formula  space group  case  functional  EA [eV]
orthorhombic Ba2ScGaO5(121) surface  Imma  top layer Sc2O3, then O, from the bulk band edges  r²SCAN  1.9